Task: estimate the optB88-vdW//r2SCAN+rVV10 result for the reaction Mo(NMe2)3* + H2 → MoH(NMe2)2* + HNMe2 on amorphous MoO3 with 4.1 OH per nm² (a model of molybdenum's native oxide), carrying the product of O-H* + Mo(NMe2)4 → O-Mo(NMe2)3* + HNMe2 (lateral cell area: 1.46 nm²) (remark: not checked against measurements; its electronic state is in doubt; one patch of a glass that a learned potential made; the precursor's own reaction is doubtful).
Answer: reaction energy with the products still adsorbed, referenced to the separated reactants -0.09 eV